DFT (r2SCAN) run on TaMnPd₆ (P4/mmm) (remark: without LO-TO splitting) finished: highest optical phonon frequency at Γ = 214 cm-1